DFT results

## high-temperature monoclinic bismuth(III) phosphate, CB electrons
HSE06+SOC results
thermopower at 300 K for a doping level of 1e+18 cm⁻³: -653 uV/K
thermopower at 300 K for a doping level of 1e+19 cm⁻³: -456 uV/K
thermopower at 300 K for a doping level of 1e+20 cm⁻³: -270 uV/K
thermopower at 300 K for a doping level of 1e+21 cm⁻³: -118 uV/K

## Sr₇Sn(BO₃)₆ in R3̄, no. 148, holes in the valence band
HSE06+SOC results
remark: The holes are so heavy that they may hop rather than move in bands, which the calculation assumes
thermopower at 300 K for a doping level of 1e+18 cm⁻³: 775 uV/K
thermopower at 300 K for a doping level of 1e+19 cm⁻³: 576 uV/K
thermopower at 300 K for a doping level of 1e+20 cm⁻³: 378 uV/K
thermopower at 300 K for a doping level of 1e+21 cm⁻³: 182 uV/K

## CoGeS in P2₁/c, no. 14, holes in the valence band
HSE06+SOC results
thermopower at 300 K for a doping level of 1e+18 cm⁻³: 485 uV/K
thermopower at 300 K for a doping level of 1e+19 cm⁻³: 295 uV/K
thermopower at 300 K for a doping level of 1e+20 cm⁻³: 136 uV/K
thermopower at 300 K for a doping level of 1e+21 cm⁻³: 51 uV/K

## costibite (cobalt sulfoantimonide), holes in the valence band
HSE06+SOC results
thermopower at 300 K for a doping level of 1e+18 cm⁻³: 458 uV/K
thermopower at 300 K for a doping level of 1e+19 cm⁻³: 266 uV/K
thermopower at 300 K for a doping level of 1e+20 cm⁻³: 106 uV/K
thermopower at 300 K for a doping level of 1e+21 cm⁻³: 25 uV/K